formula, case, theory, remark, O 1s XPS binding energy shift (initial-state approximation) referenced to the mean of all O sites in the defect-free film [eV], defect-induced initial-state shift in the O 1s binding energy of the same atom [eV]
a-In–Ga–Zn–O with cation ratio In:Ga:Zn = 2:1:2, "O atom (bonded to 3 In; 3.23 Å from the defect) at an O vacancy holding one H (charge +1; as H on metal; the missing O was bonded to 2 In, 1 Ga and 1 Zn; nearest metals Zn at 1.9 Å, In at 2.2 Å, Ga at 2.4 Å, In at 2.6 Å and Zn at 3.1 Å)", r2SCAN, "not checked against measurements; a learned potential made the glass; without the cell's charged background, about 0.2 eV higher per unit of positive charge; with the core hole its sign may differ", -0.20, 0.18